Calculated properties

Within HSE06 hybrid DFT, a cobalt-for-gallium substitution in zinc-blende GaP in F-43m, No. 216 (lowest-energy structure taken separately for each charge) (remark: not checked against measurements) is found to have a thermodynamic transition level ε(0/-1) relative to the valence band maximum at a hydrostatic volumetric strain of -1.5% of 0.117 eV, a thermodynamic transition level ε(0/-1) relative to the valence band maximum at a hydrostatic volumetric strain of +1.5% of 0.105 eV, a charge transition level ε(0/-1) relative to the VBM at -2% biaxial strain in the (001) plane, most favorable defect orientation of 0.116 eV, a charge transition level ε(0/-1) relative to the VBM at +2% biaxial strain in the (001) plane, most favorable defect orientation of 0.065 eV, an ε(0/-1) − E_VBM for the lowest-energy orientation under [110] uniaxial stress at -1% strain of 0.104 eV and an ε(0/-1) − E_VBM for the lowest-energy orientation under [110] uniaxial stress at +1% strain of 0.097 eV. H2SO4 attack on a Ge(OH)3-OSiH3 cluster representing oxidized SiGe with Ge–O bond rupture in aqueous medium (reactants plus 3 explicit H2O, preformed etchant complex conc. 1 M, associative mechanism) was studied in ωB97M-V/C-PCM//B3LYP-D4 (remark: this method missed its lab check), where its complexation free energy at 25 °C (reactant complex minus separated reactants) equals 12.9 kJ/mol, its free energy of TS1 (Ge–O formation with H transfer) relative to the isolated reactants at 25 °C equals 13.0 kJ/mol, its ΔG(INT1, adduct) at 25 °C relative to separated reactants equals 24.7 kJ/mol, its G_rel of the 2nd TS (H transfer, 25 °C, reference: reactants at infinite separation) equals 21.5 kJ/mol, its G_rel of intermediate 2 (adduct, 25 °C, reference: reactants at infinite separation) equals 20.0 kJ/mol and its relative Gibbs energy of the third transition state (hydrogen transfer, 25 °C, separated reactants = 0) equals 28.4 kJ/mol. the gas-phase oxidative-addition pathway from PtCl2(CO) + H2 to PtH2Cl2(CO) was studied in transition-state theory with Eckart tunneling on r2SCAN-D4//ωB97X-D3(BJ) (remark: the same calculation in ωB97M-V missed its lab check on rates; overstated, as the saddle lies below the reactants; may be far slower at low pressure), where its log10 rate constant (cm3 molecule-1 s-1, 100 °C, high-P limit) equals -12.2, its log10 rate constant (cm3 molecule-1 s-1, 200 °C, high-P limit) equals -12.0, its log10 rate constant (cm3 molecule-1 s-1, 300 °C, high-P limit) equals -11.9 and its log10 rate constant (cm3 molecule-1 s-1, 400 °C, high-P limit) equals -11.8. Within PBE0-D3(BJ), gaseous SiMe3(SiMe3) is found to have a molecular dipole moment of 0.00 D, a highest occupied molecular orbital eigenvalue, ε_HOMO of -6.80 eV, a computed H-L gap of 6.50 eV, a ZPE correction to the electronic energy of 582.9 kJ/mol, a S⦵(298 K) of 487 J/(mol K) and a harmonic vibrational frequency of the most intense IR band of 838 1/cm.